DFT results

According to ωB97X-D3(BJ), a ligand-exchange intermediate for SnCl2(g) + Al(C2H5)3(g) → Sn(C2H5)Cl(g) + Al(C2H5)2Cl(g) (spin multiplicity 1, containing both the breaking and the forming bonds) has a Sn-Cl distance (bond that the reaction breaks) of 2.58 Å, a Sn-Cl Mayer bond order (bond that the reaction breaks) of 0.52, a Al-C distance (bond that the reaction breaks) of 2.18 Å, a Al-C Mayer bond order (bond that the reaction breaks) of 0.52, a Sn-C distance (bond that the reaction forms) of 2.39 Å and a Sn-C Mayer bond order (bond that the reaction forms) of 0.54.

At the ωB97X-D3(BJ) level, the gas-phase protolysis SnCl3F + HF → SnCl2F2 + HCl shows a Sn-Cl distance (reacting bond in the first reactant) of 2.27 Å, a Sn-Cl Mayer bond order (reacting bond in the first reactant) of 1.06, a Hirshfeld charge on the Sn in the first reactant of 0.65 e, a H-F distance (reacting bond in the second reactant) of 0.93 Å and a H-F Mayer bond order (reacting bond in the second reactant) of 0.97.

At the ωB97X-D3(BJ) level, the first-order saddle point along the gas-phase abstraction path from SnCl2 + GeH3 to SnCl + GeH3Cl (doublet-state reaction) shows a Sn-Cl distance (breaking bond) of 2.62 Å, a Sn-Cl Mayer bond order (breaking bond) of 0.51, a Ge-Cl distance (forming bond) of 2.39 Å and a Ge-Cl Mayer bond order (forming bond) of 0.58.